Calculations on a wurtzite GaN (0001) slab model (space group P63mc, 3 cation layers, no substrate) (adsorption of OH⁻ at the positive polar face and H⁺ at the opposite face, each at an areal density of 3 per 35 Å², 2×2 cell) with LDA on r2SCAN+rVV10 geometries (remark: not checked against measurements; sensitive to the arrangement of H) yield a vacuum level difference between the polar faces (positive minus negative) of 0.64 eV.
With LDA on r2SCAN+rVV10 geometries, we obtain for a free-standing ZrO₂ slab (parent phase: polar orthorhombic Pca21, orientation: (101), cation layers: 8) (polar axis: c, surface substitution: one O by 2 F, substitutions per face: 3, cell area: 37 Å²) (remark: not checked against measurements; it may have no barrier to the lower form; only metastable) a vacuum level difference between the polar faces (positive minus negative) of -1.18 eV.
Calculations on a free-standing (101) film of 8 cation layers cut from polar orthorhombic (Pca21) HfO2 (polar axis c, at -1.5% biaxial strain, bare) with PBEsol on r2SCAN+rVV10 geometries (remark: not checked against measurements; it may have no barrier to the lower form; only metastable) yield a vacuum level difference between the polar faces (positive minus negative) of -2.62 eV.